Calculated properties

Q: What does DFT (r2SCAN) give for Sc2Cu4Ga3Al (space group P-4m2)?
A: The Cu–Ga nearest-neighbor distance is 2.31 Å, the Cu–Al nearest-neighbor distance is 2.43 Å and the Sc–Cu nearest-neighbor distance is 2.96 Å.

Q: What does DFT (r2SCAN) give for PdInIrO6 (space group P-31c)?
A: The slope of ln(magnetic moment) vs. ln(volume) is 0.36 and the bulk modulus is 167 GPa.

Q: What does r²SCAN+rVV10 give for Cs2GeOSeS (space group C2/m)?
A: The EFG Vzz (Ge) is 9.34 ×10²¹ V/m², the asymmetry parameter of the electric field gradient at Ge is 0.38, the modulus of the germanium nuclear quadrupole coupling e²Qq/h is 44.3 MHz, the frequency of the uppermost Ge NQR line is 7.29 MHz, the EFG Vzz (O) is -9.36 ×10²¹ V/m² and the asymmetry parameter of the electric field gradient at O is 0.90.

Q: What does r²SCAN+U give for RbNp(SO4)2 (space group P21/c)?
A: The magnitude of the Np spin magnetic moment with spin-orbit coupling is 3.43 Bohr magnetons and the net spin moment μS from a spin-orbit calculation is 3.89 μB per formula unit.

Task: estimate the r²SCAN+rVV10 result for RbTl3U2Te6 (space group C2/m).
Answer: enthalpy of formation -0.8 eV per atom

Task: estimate the DFT (r2SCAN) result for ordered PdSn0.5Si0.5 (space group P2_1/m).
Answer: G-modulus 41.5 GPa, Young's modulus 112 GPa, Poisson ratio 0.35, ρ_calc 8.60 g/cm³, bulk modulus 120 GPa and universal anisotropy index A^U 2.4

Q: What does DFT (r2SCAN) give for CuAuZn6 (space group P-1)?
A: The real part of the dielectric constant at a wavelength of 633 nm is -12 and the imaginary part of the dielectric constant at a wavelength of 633 nm is 25.

Q: What does r²SCAN+U give for Mn2Sn3O8 (space group C2/m)?
A: The Sn–O nearest-neighbor distance is 2.03 Å and the Mn–O nearest-neighbor distance is 2.06 Å.

Task: estimate the r²SCAN+rVV10 shifted to the HSE06 gap result for C8H12Cl4N4S2Zn (space group P-1).
Answer: refractive index for 589 nm light polarised at an angle of 7° to the b-axis 1.71, refractive index at 43° from [001] at a wavelength of 589 nm 1.85 and index of refraction at 589 nm along a principal axis tilted 40° from a 1.91

Q: What does DFT (r2SCAN) give for LaPd3Au2 (space group P6/mmm)?
A: The modulus of the palladium nuclear quadrupole coupling e²Qq/h is 144 MHz and the frequency of the uppermost Pd NQR line is 39.2 MHz.

Task: estimate the r²SCAN+rVV10 result for Mn3Cr3Te8 (space group R-3m).
Answer: average Mn Bader charge 0.96 e, average Cr Bader charge 1.03 e and average Te Bader charge -0.75 e

Task: estimate the DFT (r2SCAN) result for Ta3Fe8In (space group P3m1).
Answer: net spin moment μS from a spin-orbit calculation 16.21 μB per formula unit

Q: What does DFT (r2SCAN) give for ZrIr6Si4 (space group P-6m2)?
A: The average Zr Bader charge is 1.91 e, the average Ir Bader charge is -1.21 e and the average Si Bader charge is 1.33 e.

Q: What does r²SCAN + SOC give for BiWSbO6 (space group C2)?
A: The spin splitting of the valence band is 6 meV and the SOC-induced conduction-band spin splitting is 280 meV.

Q: What does DFT (r2SCAN) give for Ni6Ge2B (space group P-62m)?
A: The plasma frequency is 4.14 eV, the √⟨v_F²⟩ is 3.79 ×10⁵ m/s, the ρλ is 11.2 ×10⁻¹⁶ Ω m², the minimum plasma energy ħω_p is 3.73 eV, the largest intraband plasma frequency is 4.84 eV and the ρλ product along the best axis is 8.26 ×10⁻¹⁶ Ω m².

Task: estimate the r²SCAN + SOC result for Sr3TcH7 (space group P6_3/mmc).
Answer: spin splitting of the valence band 0.00 meV, α (VB spin splitting) 0.00 eV Å, SOC-induced conduction-band spin splitting 0.00 meV and spin-splitting coefficient α for conduction electrons 0.00 eV Å

Q: What does r²SCAN+rVV10 give for La4Bi3As (space group Cmmm)?
A: The cell volume per atom is 35 Å³/atom.

Q: What does DFT (r2SCAN) give for CaTi(PO4)2 (space group P-3m1)?
A: The conduction-band density-of-states effective mass is 1.5 m_0, the CB effective density of states at room temperature is 4.5e+19 per cm³, the gap to the next-higher conduction band is 0.30 eV, the effective hole mass is 6.9 m_0, the mdh* is 7.4 m_0 and the 300 K effective density of valence-band states NV is 5e+20 per cm³.

Task: estimate the DFT (r2SCAN) result for GaZrF5 (space group P21/c).
Answer: modulus of the zirconium nuclear quadrupole coupling e²Qq/h 18.7 MHz and frequency of the uppermost Zr NQR line 5.20 MHz

Task: estimate the hybrid DFT (HSE06) result for BaMnO2Br (space group Cmcm).
Answer: largest sphere-integrated Mn moment magnitude 3.23 Bohr magnetons

Task: estimate the DFT (r2SCAN) result for Pt9AgGa2 (space group P4/mmm).
Answer: mean ε2 over 800–2500 nm (interband only, no Drude term) 46

Task: estimate the DFT (r2SCAN) result for SrPt2Ge2 (space group I4/mmm).
Answer: plasma frequency 4.83 eV, √⟨v_F²⟩ 6.13 ×10⁵ m/s, ρλ 13.4 ×10⁻¹⁶ Ω m², minimum plasma energy ħω_p 3.00 eV, largest intraband plasma frequency 5.52 eV and ρλ product along the best axis 10.1 ×10⁻¹⁶ Ω m²

Task: estimate the DFT (r2SCAN) result for CaRhCu4 (space group F-43m).
Answer: L* (CIELAB colour) 82, redness (a*) 3, CIELAB b* -6 and chroma in the CIE L*a*b* colour space 7

Task: estimate the DFT (r2SCAN) result for Pt5CdAs (space group P4/mmm).
Answer: G-modulus 63.9 GPa, Young's modulus 174 GPa, Poisson ratio 0.36, ρ_calc 16.9 g/cm³, bulk modulus 204 GPa and universal anisotropy index A^U 0.53